Computed values

formula & symmetry & case & theory & remark & result \\
\hline
rhodium (Rh) & No. 225 & Cu solute atom at the (111) surface, unreconstructed, with the B step (close-packed, with a triangular microfacet), on the vicinal (332) surface with terraces 12.3 Å wide, one Cu per 8.0 Å of step, with Cu in place of a top-layer Rh atom at the step's foot & DFT (PBEsol) & converged only to about 0.04 eV & work function change relative to the clean surface 0.06 eV \\
polar orthorhombic (Pca21) HfO$_2$ with Ca on 6.25% of the cation sites and Ta on 12.5% of the cation sites & - & stress-free, one quasi-random Hf26Ta4Ca2O64 cell, uniform polarization reversal with the polar and spacer layers swapping roles & HSE06 on r2SCAN+rVV10 geometries & not checked against measurements; may be too low, as this method's own top may lie elsewhere & switching barrier E$_b$ 25.3 meV per formula unit \\